First-principles data

| crystal | case | functional | remark | result |
|---|---|---|---|---|
| freestanding HfO$_{2}$ membrane with (101) faces and 8 cation layers, derived from the polar oIII polymorph (Pca2_1) | unpassivated film, in-plane lattice biaxially strained by +1.5%, c is the polar axis | r2SCAN+rVV10 | not checked against measurements; it may have no barrier to the lower form; only metastable | mean cation–O bond length for 2-coordinate O on the positively polarized surface 2.00 Å; mean Bader charge of 2-coordinate oxygen at the positively polarised face -1.26 e; mean cation–O bond length for 3-coordinate O on the positively polarized surface 2.14 Å; mean Bader charge of 3-coordinate oxygen at the positively polarised face -1.32 e |
| freestanding Hf$_{0.5}$Zr$_{0.5}$O$_{2}$ membrane with (100) faces and 6 cation layers, derived from the polar oIII polymorph (Pca2_1) | clean slab, c as the polar axis, Hf layers alternating with Zr layers | r2SCAN+rVV10 | not checked against measurements | average bond length d$_{avg}$ of O coordinated to 2 metal atoms at the surface with negative polarization charge 2.02 Å; mean Bader charge q$_{B}$ of oxygen with 2 cation neighbours at the negatively polarised face -1.27 e; average bond length d$_{avg}$ of O coordinated to 3 metal atoms at the surface with negative polarization charge 2.08 Å; mean Bader charge q$_{B}$ of oxygen with 3 cation neighbours at the negatively polarised face -1.31 e; average bond length d$_{avg}$ of O coordinated to 4 metal atoms at the surface with negative polarization charge 2.23 Å; mean Bader charge q$_{B}$ of oxygen with 4 cation neighbours at the negatively polarised face -1.35 e |